Simulation summary

[PBEsol ΔSCF on r2SCAN+rVV10 geometries] bare RuAl (110) substrate, surface Ru atom (bonded to 6 Al and 4 Ru, and to O of the adsorbate; level with the adsorbate-free surface's top heavy atom) beside intact adsorbed HCOOH, adsorbed at an areal density of 1.00/nm² (remark: its lab check passed, but had no case like this; at best metastable, as a reacted form is lower): core-level Ru 3d5/2 binding-energy shift (relative to the substrate's own line) = 0.01 eV